Compound	Functional	Remark	E$_{form}$ (ref. CH$_4$(g), H$_2$O(g), H$_2$(g)) [eV]
adsorbed cyclo[C(CH(CH)(CH$_2$))CCHC(CH$_3$)(O)CCH] on the Ru(10$\bar{1}$5) surface	rev-vdW-DF2	this method missed its lab check	8.67